First-principles data

Formula; Symmetry; Functional; ρλ figure of merit along the worst transport axis [×10⁻¹⁶ Ω m²]
Y2ZnGa8; P4/mmm; r2SCAN; 15.8